First-principles data

rhombohedral BiFeO$_{3}$, point defect Mo$_\text{Fe}$, 1 of 6 replaced
functional: r²SCAN
a: 5.606 Å
lattice parameter c: 13.92 Å
average distance from the dopant site to its 6 nearest neighbors: 2.064 Å
volume change per atom: 1.391 %

orthorhombic CrPd$_{6}$In (Pmmm), point defect Al$_\text{In}$, 1 of 4 replaced
functional: GGA-PBEsol
a: 3.886 Å
b-axis length: 3.894 Å
lattice parameter c: 7.784 Å
average distance from the dopant site to its 12 nearest neighbors: 2.746 Å
volume change per atom: -1.109 %